{"compound": "MgScPt", "space_group": "Cmcm", "system": "-3% biaxial strain in the (001) plane", "method": "r²SCAN", "lattice constant a [Å]": 4.197, "cell length b [Å]": 8.974, "unit cell dimension c [Å]": 5.777, "density [g/cm³]": 8.069, "mean distance to the closest neighbouring atom [Å]": 2.711, "shortest Pt–neighbor distance in the first coordination shell [Å]": 2.696}
{"compound": "MgCuInTe3", "space_group": "#8", "method": "r²SCAN", "lattice constant a [Å]": 14.82, "cell length b [Å]": 4.467, "unit cell dimension c [Å]": 6.308, "density [g/cm³]": 5.143, "mean distance to the closest neighbouring atom [Å]": 2.660, "angle between the a and c axes of the conventional cell [°]": 115.2}
{"compound": "KCu3S2", "space_group": "#164", "observed": "KCu3S2 (CsAg3S2 type, C2/m): density 4.46 g/cm³ (X-ray density, X-ray diffraction)", "method": "r²SCAN", "lattice constant a [Å]": 5.175, "unit cell dimension c [Å]": 5.996, "density [g/cm³]": 3.509, "mean distance to the closest neighbouring atom [Å]": 2.357}
{"compound": "Bi2S2Te", "space_group": "#12", "method": "rVV10", "lattice constant a [Å]": 7.334, "cell length b [Å]": 4.239, "unit cell dimension c [Å]": 9.886, "density [g/cm³]": 6.795, "mean distance to the closest neighbouring atom [Å]": 2.896, "average bond length from Bi to its 3 closest atoms [Å]": 2.799}
{"compound": "Hf2ZrS4Te2", "space_group": "#156", "system": "pressurized to 4 GPa", "method": "r2SCAN+D3(BJ)", "lattice constant a [Å]": 3.668, "unit cell dimension c [Å]": 17.65, "density [g/cm³]": 6.716, "mean distance to the closest neighbouring atom [Å]": 2.597, "shortest S–neighbor distance in the first coordination shell [Å]": 2.500, "longest center-to-vertex distance in the S coordination polyhedron [Å]": 2.543}
{"compound": "TiTa5", "space_group": "#10", "method": "GGA-PBEsol", "lattice constant a [Å]": 4.612, "cell length b [Å]": 3.273, "unit cell dimension c [Å]": 7.309, "density [g/cm³]": 15.10, "mean distance to the closest neighbouring atom [Å]": 2.818, "average bond length from Ti to its 8 closest atoms [Å]": 2.836}
{"compound": "AgInTe2 (silver indium ditelluride)", "space_group": "#160", "observed": "AgInTe2 (chalcopyrite, I-42d): density 6.05 g/cm³ (298 K)", "method": "r²SCAN", "lattice constant a [Å]": 4.619, "unit cell dimension c [Å]": 22.27, "density [g/cm³]": 5.786, "mean distance to the closest neighbouring atom [Å]": 2.774}
{"compound": "Ca2PF", "space_group": "Pmmn", "method": "HSE06", "lattice constant a [Å]": 3.888, "cell length b [Å]": 4.278, "unit cell dimension c [Å]": 10.27, "density [g/cm³]": 2.530, "mean distance to the closest neighbouring atom [Å]": 2.617, "shortest F–neighbor distance in the first coordination shell [Å]": 2.319}